Crystal, System, Functional, Remark, Work function [eV]
WPI, "sheet, -1.5% biaxial strain in its plane", DFT-r2SCAN, doubtful, 2.97